First-principles data

Q: What does PBE0-D3(BJ) on r2SCAN+rVV10 geometries give for one CO molecule in GeSe₂ in the amorphous state (at one cell's bottleneck, centred 2.15 Å from the nearest atom of the undisturbed glass, closest contact C to Se 3.03 Å) (remark: not checked against measurements; a learned potential made the glass)?
A: The barrier to permeation (highest point of the easiest path through the glass, relative to the free gas) is 0.32 eV and the barrier to diffusion (highest point of the easiest path through the glass, relative to the lowest site) is 0.62 eV.

Q: What does optB88-vdW//rev-vdW-DF2 give for CH₃CH₂I* → CH₃CHI* + H* on Mo(110) precovered with 10.7 O/nm² (1.12 nm² cell) (remark: the same calculation in rev-vdW-DF2 missed its lab check on clean surfaces' barriers; the layer has a lower arrangement that the search missed; the layer rearranges into a higher form than its reference, and a lower one may exist; further bonds break past the saddle)?
A: The activation barrier from the adsorbed reactant is 1.29 eV.

Task: estimate the binary-encounter-Bethe (BEB) theory on Hartree-Fock orbitals with an ωB97M-V threshold result for gaseous SeCl(NHtBu) (name: (tert-butylamido)chloroselenium) (remark: not checked against measurements).
Answer: electron-impact ionization rate coefficient (Maxwellian electrons, kT = 2 eV) 5.4e-16 m³/s, electron-impact ionization rate coefficient (Maxwellian electrons, kT = 3 eV) 4e-15 m³/s, electron-impact ionization rate coefficient (Maxwellian electrons, kT = 5 eV) 2.6e-14 m³/s and electron-impact ionization rate coefficient (Maxwellian electrons, kT = 10 eV) 1.3e-13 m³/s

Q: What does ωB97M-V/C-PCM//B3LYP-D4 give for the HF-mediated cleavage of the Si(CH₃)₂-O Si-O bond in ring Si(CH₃)₂O(SiH₂O)₃ (low-k organosilicate cluster model), in water (3 further explicit waters, etchant at 1 mol/L, associative path) (remark: this method missed its lab check; in ωB97M-V/SMD it lies below a neighboring minimum, so is no barrier from that side)?
A: The Gibbs energy of the first transition state relative to the separated reactants (Si-F forms and 2 H transfers, 25 °C) is 105.5 kJ/mol and the Gibbs energy of the second transition state relative to the separated reactants (Si-O breaks and 2 H transfers, 25 °C) is 101.0 kJ/mol.